DFT results

Task: estimate the RPBE//rev-vdW-DF2 result for Al(acac)Cl2(ads) → AlCl2(ads) + acac(ads) on Ni2Al3(10-11) with Al termination (acac: acetylacetonate) (remark: DFT didn't follow the whole path).
Answer: E<sub>TS</sub> − E<sub>IS</sub>, with the adsorbed reactant as initial state 0.99 eV and E<sub>TS</sub> − E(gas-phase reactant) -0.03 eV

Q: What does optB88-vdW//rev-vdW-DF2 give for the decomposition of adsorbed Al(CH<sub>3</sub>CH(CH<sub>2</sub>)CH<sub>3</sub>)3Cl to adsorbed Al(CH<sub>3</sub>CH(CH<sub>2</sub>)CH<sub>3</sub>)3 and adsorbed Cl on RuAl(110) terminated by both Al and Ru (remark: the same calculation in rev-vdW-DF2 missed its lab check; the barrier may be too low, as DFT didn't follow the whole path)?
A: The E<sub>TS</sub> − E<sub>IS</sub>, with the adsorbed reactant as initial state is 0.49 eV.

Task: estimate the rev-vdW-DF2 result for the reaction ZrCp2Cl2* → ZrCp2Cl* + Cl* on Si-terminated ZrSi2(021) (axes c < a < b) (remark: this method missed its lab check; DFT didn't follow the whole path).
Answer: E<sub>TS</sub> − E<sub>IS</sub>, with the adsorbed reactant as initial state 0.30 eV and E<sub>TS</sub> − E(gas-phase reactant) -0.79 eV

Q: What does optB88-vdW//rev-vdW-DF2 give for H<sub>2</sub>O* → OH* + H* on Mo(110) already carrying 12.5 × 10¹⁴ CO/cm² (1.12 nm² cell) (remark: the same calculation in rev-vdW-DF2 missed its lab check on clean surfaces' barriers)?
A: The E<sub>TS</sub> − E<sub>IS</sub>, with the adsorbed reactant as initial state is 0.71 eV, the reverse activation barrier from the separately adsorbed products is 1.58 eV and the ΔE<sub>TS</sub> relative to the clean surface (gas-phase reference for both) is 0.68 eV.

Task: estimate the r²SCAN+rVV10//rev-vdW-DF2 result for the reaction Sc(N(CH3)2)3* → Sc(N(CH3)2)2* + N(CH3)2* on Al/Sc-terminated Al3Sc(111) precovered with 5.4 C2H5 per nm² (2.03 nm² cell) (remark: the same calculation in rev-vdW-DF2 missed its lab check on clean surfaces' barriers; the layer rearranges into a higher form than its reference, and a lower one may exist).
Answer: E<sub>TS</sub> − E<sub>IS</sub>, with the adsorbed reactant as initial state 1.97 eV and E<sub>TS</sub> − E(gas-phase reactant) 0.93 eV

Task: estimate the RPBE//rev-vdW-DF2 result for breakdown of Rh(CH<sub>2</sub>CHCH<sub>2</sub>)<sub>3</sub>* into Rh(CH<sub>2</sub>CHCH<sub>2</sub>)<sub>2</sub>* and CH<sub>2</sub>CHCH<sub>2</sub>* on an Rh(111) surface carrying a preadsorbed I layer of 3.8 atoms per nm² (1.57 nm² cell) (remark: only an estimate, as no saddle converged; the reactant is unbound in this method, so this means little).
Answer: E<sub>TS</sub> − E<sub>IS</sub>, with the adsorbed reactant as initial state 0.36 eV

Q: What does r²SCAN+rVV10//rev-vdW-DF2 give for the reaction Al(acac)I2* → Al(acac)I* + I* on Al-terminated NiAl(100) (acac: acetylacetonate) (remark: the same calculation in rev-vdW-DF2 missed its lab check; the barrier may be too low, as DFT didn't follow the whole path)?
A: The E<sub>TS</sub> − E<sub>IS</sub>, with the adsorbed reactant as initial state is 0.28 eV and the E<sub>TS</sub> − E(gas-phase reactant) is -3.75 eV.

Task: estimate the RPBE//rev-vdW-DF2 result for the reaction Rh(CH2CHCH2)(CO)2* → Rh(CH2CCH2)(CO)2* + H* on Si-terminated MnP-type RhSi(011) (axes b < a < c) precovered with 3.8 CH2CHCH2 per nm² (1.58 nm² cell) (remark: the layer has a lower arrangement that the search missed; the surface itself rearranges; the barrier may be too low, as DFT didn't follow the whole path; the reactant is unbound in this method, so this means little).
Answer: E<sub>TS</sub> − E<sub>IS</sub>, with the adsorbed reactant as initial state 1.33 eV

Q: What does rev-vdW-DF2 give for the elementary step Ir(hfac)(CO)<sub>2</sub>* → Ir(hfac)(CO)* + CO* on Al-precovered Ir(211) (4.4 Al/nm²) (1.82 nm² cell, hfac: hexafluoroacetylacetonate) (remark: this method missed its lab check on clean surfaces' barriers; it may split as it lands)?
A: The E<sub>TS</sub> − E<sub>IS</sub>, with the adsorbed reactant as initial state is 0.34 eV.

Q: What does optB88-vdW//rev-vdW-DF2 give for the reaction Hf(N(CH3)2)Cp(NH)* → Hf(N(CH3)2)(Cp)* + NH* on Hf/N-terminated HfN(100) (remark: the same calculation in rev-vdW-DF2 missed its lab check)?
A: The E<sub>TS</sub> − E<sub>IS</sub>, with the adsorbed reactant as initial state is 2.04 eV.

Q: What does optB88-vdW//rev-vdW-DF2 give for the reaction Ru(C6H6)(chd)* → Ru(cyclo[CH2CHCHCHCHCH])(C6H6)* + H* on Ru(10-15) precovered with 5.9 NH per nm² (1.69 nm² cell, chd: 1,3-cyclohexadiene) (remark: the same calculation in rev-vdW-DF2 missed its lab check on clean surfaces' barriers; the layer rearranges into a higher form than its reference, and a lower one may exist; the barrier may be far too high, as the path may not begin at the reactant's lowest pose; the search may have missed a lower arrangement of the layer; DFT didn't follow the whole path)?
A: The E<sub>TS</sub> − E<sub>IS</sub>, with the adsorbed reactant as initial state is 1.07 eV.

Q: What does optB88-vdW//rev-vdW-DF2 give for SiCl2CH2CHCH2(ads) → SiClCH2CHCH2(ads) + Cl(ads) on CoSi2(110) with mixed Co/Si termination (remark: the same calculation in rev-vdW-DF2 missed its lab check)?
A: The E<sub>TS</sub> − E<sub>IS</sub>, with the adsorbed reactant as initial state is 0.14 eV.

Task: estimate the RPBE//rev-vdW-DF2 result for the reaction AlH3(N(CH3)3)* → AlH2(N(CH3)3)* + H* on Al-terminated θ-CuAl2(001) precovered with 2.2 Me-amd per nm² (1.83 nm² cell, Me-amd: N,N'-dimethylacetamidinate) (remark: the layer has a lower arrangement that the search missed; the layer rearranges into a higher form than its reference, and a lower one may exist; the reactant is unbound in this method, so this means little).
Answer: E<sub>TS</sub> − E<sub>IS</sub>, with the adsorbed reactant as initial state 0.44 eV

Q: What does rev-vdW-DF2 give for the reaction CH2OH* → CH2* + OH* on Al/Cu-terminated η2-CuAl(001) (axes b < c < a) (remark: this method missed its lab check)?
A: The E<sub>TS</sub> − E<sub>IS</sub>, with the adsorbed reactant as initial state is 0.70 eV.

Task: estimate the r²SCAN+rVV10//rev-vdW-DF2 result for the reaction Al(dmap)(CH3)2* → Al(CH3)2* + dmap* on Cu(111) (dmap: 1-dimethylamino-2-propoxide) (remark: the same calculation in rev-vdW-DF2 missed its lab check; DFT didn't follow the whole path).
Answer: E<sub>TS</sub> − E<sub>IS</sub>, with the adsorbed reactant as initial state 0.91 eV and E<sub>TS</sub> − E(gas-phase reactant) -0.33 eV

Task: estimate the RPBE//rev-vdW-DF2 result for dissociation of adsorbed CO<sub>2</sub> into CO* and O* on Al-terminated ZrAl<sub>3</sub>(110) (D0₂₃ structure).
Answer: E<sub>TS</sub> − E<sub>IS</sub>, with the adsorbed reactant as initial state 0.36 eV and E<sub>TS</sub> − E(gas-phase reactant) 0.12 eV